First-principles data

crystal & case & method & remark & ¹⁷O quadrupolar coupling constant C_Q [MHz] \\
\hline
amorphous InGaZnO4 (cooled at 270 K/ps) & O atom (bonded to 1 Ga and 3 Zn; 3.17 Å from the defect) at an O vacancy (charge 0; the missing O was bonded to 1 In and 2 Zn; nearest metals Zn at 1.7 Å, Zn at 1.7 Å, In at 2.5 Å, Ga at 3.6 Å and Zn at 3.6 Å) & LAK on r2SCAN geometries & such values missed their lab check; a learned potential made the glass & -3.20 \\